First-principles data

HSE06 gives Sc₂Se₂Te [Immm, #71] a lowest zone-center optical phonon frequency (negative if imaginary) of 48.98 cm-1.